Simulation summary

C₁₄H₁₄N₂O₂S (#2) by r2SCAN+rVV10 => electron mass (at 2° from a) 0.87 m_e, electron mass (at 3° from the normal to the ab plane) 11 m_e